DFT results

r2SCAN predicts that PtCu2(10-10) (P-3m1) (d_slab = 11.6 Å) has a specific surface energy of 1.85 J m-2.
HISS gives the (0 0 1) surface plane of chromous bromide (CrBr2) (P42/mnm) (d_slab = 9.4 Å) (remark: doubtful: it includes the strain energy of another functional's geometry) a specific surface energy of 0.58 J m-2.
SevenNet-0 (machine-learned potential) predicts that Hf2TiCrN4(1 0 0) (I-4m2) (d_slab = 8.8 Å) has a specific surface energy of 1.07 J m-2.
TM predicts that NbMoN(1 0 0) (P4/nmm) (d_slab = 6.1 Å) (remark: doubtful: it includes the strain energy of another functional's geometry) has a specific surface energy of 3.44 J m-2.
PET-OMat-S (machine-learned potential) gives Sc3PdNi2(1 1 0) (P4/mmm) (d_slab = 8.9 Å) a specific surface energy of 1.12 J m-2.
PET-OMat-S (machine-learned potential) gives WCrFeAl(1 1 0) (F-43m) (d_slab = 4.1 Å) a specific surface energy of 2.28 J m-2.
MACE-MPA-0 (machine-learned potential) predicts that CoNiAs(10-10) (P-62m) (d_slab = 20.8 Å) has a specific surface energy of 1.28 J m-2.
PBEsol gives ScPdGa(11-20) (P-6m2) (d_slab = 6.5 Å) a specific surface energy of 1.72 J m-2.
r2SCAN gives the (101) surface of SrRuPF (P4/nmm) (14.5 Å film) a specific surface energy of 1.18 J m-2.
PET-OMat-S (machine-learned potential) gives the (10-10) surface of V2GaC (P63/mmc) (5.0 Å film) a specific surface energy of 2.57 J m-2.
r2SCAN predicts that Ti2RuNi2Al5(1 0 1) (P4/mmm) (d_slab = 8.6 Å) has a specific surface energy of 2.38 J m-2.
PBEsol gives the (001) surface of FeAsTe (P21/c) (11.2 Å film) a specific surface energy of 1.15 J m-2.
vdW-DF-C09 gives Au2Ag(1 0 0) (Pnma) (d_slab = 8.7 Å) a specific surface energy of 1.65 J m-2.
PBEsol predicts that Hf3IrAl3Si2(10-10) (P-62m) (d_slab = 5.7 Å) has a specific surface energy of 1.77 J m-2.
r2SCAN gives the (010) surface of Sc2Se3 (P21/m) (5.7 Å film) a specific surface energy of 0.83 J m-2.
PBEsol gives the (100) surface of Fe3Al4 (I4/mmm) (7.4 Å film) a specific surface energy of 2.46 J m-2.
HSE06 predicts that the (110) surface of ScHfIr2 (P4/mmm) (4.4 Å film) (remark: doubtful: it includes the strain energy of another functional's geometry) has a specific surface energy of 1.94 J m-2.
HSE06 predicts that the (0001) surface plane of cobalt metal (Co) (P6/mmm) (d_slab = 8.0 Å) (remark: doubtful: it includes the strain energy of another functional's geometry) has a specific surface energy of 1.25 J m-2. When Co (Fm-3m) is measured, the mean surface energy is 2.282 J/m² (high temperature, near melting point).
MACE-MPA-0 (machine-learned potential) gives Mo2RhNi(1 0 0) (I4/mmm) (d_slab = 5.6 Å) a specific surface energy of 2.52 J m-2.
HSE06 predicts that 2H-metallic silver(10-11) (d_slab = 4.4 Å) (remark: doubtful: it includes the strain energy of another functional's geometry) has a specific surface energy of 0.83 J m-2. Measurements on Ag (Fm-3m) find a mean surface energy of 1.14 J/m².
PBEsol predicts that CaCo2Sn2(1 0 0) (I4/mmm) (d_slab = 8.3 Å) has a specific surface energy of 1.08 J m-2.
r2SCAN+SOC gives the (0 1 0) surface plane of diiridium trisulfide (Ir2S3) (Pbcn) (d_slab = 9.0 Å) (remark: doubtful: it includes the strain energy of another functional's geometry) a specific surface energy of 1.45 J m-2.
WC predicts that the (11-20) surface of Ag2CuAl2 (R3m) (8.6 Å film) (remark: doubtful: it includes the strain energy of another functional's geometry) has a specific surface energy of 1.32 J m-2.
HSE06 gives WAgCu(1 0 0) (I4mm) (d_slab = 10.9 Å) (remark: doubtful: it includes the strain energy of another functional's geometry) a specific surface energy of 1.82 J m-2.
r2SCAN predicts that In3AlN2As2(0 1 0) (Cm) (d_slab = 9.1 Å) has a specific surface energy of 0.33 J m-2.
HSEsol gives Fe5Al2(0001) (R-3m) (d_slab = 11.6 Å) (remark: doubtful: it includes the strain energy of another functional's geometry) a specific surface energy of 2.45 J m-2.
PBEsol predicts that the (0001) surface of Nb3Se4 (P63/m) (6.9 Å film) has a specific surface energy of 1.10 J m-2.
PBEsol gives the (001) surface of YAu2 (I4/mmm) (17.9 Å film) a specific surface energy of 1.44 J m-2.
r2SCAN+D3(BJ) gives ScAgSe2(1 0 0) (P212121) (d_slab = 4.0 Å) (remark: doubtful: it includes the strain energy of another functional's geometry) a specific surface energy of 0.45 J m-2.
PBEsol predicts that the (100) surface of Pd4Au2Cu5 (C2/m) (19.2 Å film) has a specific surface energy of 1.82 J m-2.
HSE06 predicts that SrPdAuSi2(1 0 0) (I-4m2) (d_slab = 4.3 Å) (remark: doubtful: it includes the strain energy of another functional's geometry) has a specific surface energy of 0.91 J m-2.
LDA gives SrMgPt2Sn(1 0 0) (I-4m2) (d_slab = 8.7 Å) (remark: doubtful: it includes the strain energy of another functional's geometry) a specific surface energy of 1.11 J m-2.